First-principles data

## GeC6As2H18Cl4 (space group P21/c), (011) surface
r2SCAN+rVV10 results
surface energy: 0.13 J/m2

## Ca2FeMoO6 (space group P21/c)
r2SCAN+U results
density: 4.73 g/cm³

## La2Al2Sn (space group P4/mbm), (221) surface
r2SCAN results
surface energy: 0.92 J/m2

## Sc$_{3}$Cu$_{2}$CsTe$_{6}$ (space group C2/m, no. 12)
r2SCAN+rVV10 results
formation energy: -1.15 eV/atom

## magnesium boron nitride (Mg$_{3}$BN$_{3}$) (space group P4/mmm, no. 123), arsenic at an interstitial site (As$_\text{i}$)
the study of a defect (r2SCAN, against HSE06's band edges, with one trapped carrier's self-interaction removed) results
defect's formation energy in mid-gap, under the growth that favours it: 4.41 eV
interstitial's formation energy in mid-gap, from its element: 3.53 eV

## Rh$_{6}$LaGe$_{3}$Si (space group P$\bar{6}$m2, no. 187)
r2SCAN results
volume: 15.5 Å³/atom

## Dy$_{3}$S$_{2}$ (space group R$\bar{3}$m, no. 166)
r2SCAN results
formation energy: -1.83 eV/atom

## Y2CuGe3 (space group Fmmm)
r2SCAN+rVV10 results
remark: 76% if the elements aren't told apart
share of the equilibrium shape on its main form of face: 61 %